Simulation summary

hexagonal ordered W₀.₇₅Mo₀.₂₅S₂ in P6̄m2, +1.5% isotropic strain within the (0001) plane | PBE+D3(BJ) | cell length a 3.200 Å | unit cell dimension c 24.11 Å | density 7.022 g/cm3 | average nearest-neighbor distance ⟨dNN⟩ 2.415 Å | minimum first-shell coordination distance d_min of Mo 2.410 Å | longest Mo bond length in the first coordination shell 2.410 Å
Sn2GeSi2 in R3m, -1% biaxial strain in the (0001) plane | PBEsol | cell length a 4.152 Å | unit cell dimension c 51.67 Å | density 4.731 g/cm3 | average nearest-neighbor distance ⟨dNN⟩ 2.517 Å | minimum first-shell coordination distance d_min of Ge 2.385 Å | longest Ge bond length in the first coordination shell 2.654 Å
HfSi2O6 in C222, at 3 GPa | PBEsol | cell length a 5.140 Å | cell length b 9.701 Å | unit cell dimension c 5.943 Å | density 3.705 g/cm3 | average nearest-neighbor distance ⟨dNN⟩ 1.646 Å | ⟨d⟩ from the Hf site to its 4 NNs 1.921 Å
tetragonal InNi₂Pr₂ in P4/mbm | PBE | cell length a 7.579 Å | unit cell dimension c 3.854 Å
orthorhombic Pb₄Zn₄CoY₂ in Pmm2, +2% isotropic strain within the (010) plane | PBE | cell length a 4.526 Å | cell length b 4.469 Å | unit cell dimension c 12.44 Å | density 8.755 g/cm3 | average nearest-neighbor distance ⟨dNN⟩ 2.913 Å | minimum first-shell coordination distance d_min of Pb 2.706 Å
rhombohedral Co₈Nb₂TaTi in R3m | r²SCAN | cell length a 4.699 Å | unit cell dimension c 23.04 Å | density 10.02 g/cm3 | average nearest-neighbor distance ⟨dNN⟩ 2.453 Å
monoclinic ordered Sn₀.₂₅Ge₀.₇₅O₂ in P2 | PBEsol | cell length a 4.444 Å | cell length b 5.444 Å | unit cell dimension c 4.912 Å | density 6.495 g/cm3 | average nearest-neighbor distance ⟨dNN⟩ 1.886 Å | β (conventional cell) 91.37 °
rhombohedral ordered Cd₀.₅Zn₀.₅Te in R3m, -0.75% isotropic strain within the (0001) plane | LDA | cell length a 4.344 Å | unit cell dimension c 21.71 Å | density 6.080 g/cm3 | average nearest-neighbor distance ⟨dNN⟩ 2.638 Å | minimum first-shell coordination distance d_min of Cd 2.732 Å | longest Cd bond length in the first coordination shell 2.759 Å
TiSiC2 in P63mc, -1% biaxial strain in the (0001) plane | PBE | cell length a 3.205 Å | unit cell dimension c 10.51 Å | density 3.550 g/cm3 | average nearest-neighbor distance ⟨dNN⟩ 1.921 Å | minimum first-shell coordination distance d_min of C 1.888 Å | longest C bond length in the first coordination shell 2.121 Å
tetragonal Al₂ScLuO₆ in P4/mmm, under an applied pressure of 2.5 GPa | PBE | cell length a 5.156 Å | unit cell dimension c 3.647 Å | density 6.334 g/cm3 | average nearest-neighbor distance ⟨dNN⟩ 1.974 Å | ⟨d⟩ from the Sc site to its 12 NNs 2.577 Å
orthorhombic InNi₂ZrCd in Cmmm, -1% uniaxial strain parallel to [001] | PBEsol | cell length a 9.561 Å | cell length b 9.894 Å | unit cell dimension c 3.506 Å | density 8.729 g/cm3 | average nearest-neighbor distance ⟨dNN⟩ 2.575 Å | minimum first-shell coordination distance d_min of Cd 2.695 Å
24R-silicon carbide in R3m, +1.5% isotropic strain within the (0001) plane | PBEsol | cell length a 3.127 Å | unit cell dimension c 60.26 Å | density 3.131 g/cm3 | average nearest-neighbor distance ⟨dNN⟩ 1.893 Å | minimum first-shell coordination distance d_min of Si 1.892 Å | longest Si bond length in the first coordination shell 1.910 Å; vs observed: unstrained SiC (27R, R3m): a = 3.073, c = 67.86 Å; unstrained SiC (α, P63mc): density 3.2 g/cm³ (ceramic, sintered)